MACE-MPA-0 (machine-learned potential) gives LiO6ScZr2 (C2/m, No. 12) an average volume per atom of 15.5 Å^3/atom.
SevenNet-0 (machine-learned potential) gives Cd3HgS3Se (P3m1, No. 156) an average volume per atom of 27.3 Å^3/atom.